Calculations on TiSiC<sub>2</sub> in P3m1, trigonal (+2% uniaxial strain along [1-100], other dimensions held) with DFT-PBEsol (remark: doubtful: the k-points may have missed a band edge, or a crossing of bands) yield a calculated direct gap E<sub>g</sub>,dir of 1.059 eV.
With DFT-PBEsol, we obtain for Na<sub>8</sub>S<sub>3</sub>O in Pm-3m, cubic a VRH shear modulus G of 17.79 GPa, an E<sub>VRH</sub> of 45.00 GPa, a Γ-point frequency of the computational cell's topmost phonon branch of 268.9 1/cm, a ΔH<sub>mix</sub> relative to Na<sub>2</sub>O (Fm-3m) and Na<sub>2</sub>S (Fm-3m) of 45.58 meV per atom, a Poisson's ratio (Voigt–Reuss–Hill average) of 0.265 and a longitudinal sound speed in the polycrystalline material of 5.298 km/s.
With DFT (LDA), we obtain for Pt2Si3 in P-3m1 a calculated E<sub>gap</sub> of 0.00 eV.
Calculations on NaNGeO in R3m, rhombohedral with DFT-r2SCAN yield a CBM effective mass of 0.37 m₀.